Compound & Symmetry & Method & Energy of mixing from SrClBr and CaClBr in the P21/m structure [meV/atom] \\
\hline
SrCaCl2Br2 & P-1 & OFR2 & 3.853 \\
Br4Ca3Cl4Sr & Cm & optB88-vdW & 4.470 \\